First-principles data

hybrid DFT (HSE06) run on C [Fd-3m], Sr on C's site, charge +1, 3 unpaired electrons (remark: from a small supercell, whose images affect the defect strongly) finished: Sr-C bond length (3 nearest C atoms) = 2.03 Å, force constant k of the Sr–C stretch (3 nearest C atoms) = 19.2 eV/Å², 4th shortest Sr–C interatomic distance = 2.03 Å, bond-stretching force constant k between Sr and its 4th closest C atom = 22.1 eV/Å²